Simulation summary

DFT-HSE06 gives NiAs-type chromium monotelluride a magnetization M of 2.00 Bohr magnetons per atom. Experimentally, it has a saturation moment per atom of 1.2 μB (hexagonal pyrrhotite structure, 0 K). DFT-PBE gives tetragonal La2RuScO6 [P4/mmm] (at p = 3 GPa) a magnetization M of 0.09 Bohr magnetons per atom. DFT-PBE gives orthorhombic YCr2Fe10 [Immm] a magnetization M of 1.33 Bohr magnetons per atom. As measured, YCr2Fe10 (ThMn12 type, I4/mmm) has a saturation moment per atom of 1.282 μB (4.2 K). DFT-PBE predicts that CoPd [R-3m] (+1.5% biaxial strain in the (10-10) plane, other dimensions held) has a magnetization M of 1.11 Bohr magnetons per atom. In experiments on unstrained CoPd (phase not stated), the saturation moment per atom is 1.16 μB.